DFT results

Pb2HfRuO6 [I4/m] by MACE-MPA-0 (machine-learned potential) => mean atomic volume 13.5 Å^3/atom
ordered Cd0.5Hg0.5Se0.25Te0.75 [Cm] by GGA-PBEsol => mean atomic volume 33.0 Å^3/atom
IrBaP [Cmce] by GGA-PBEsol => mean atomic volume 24.1 Å^3/atom
Mg2NiSi [P63/mmc] by r²SCAN => mean atomic volume 15.6 Å^3/atom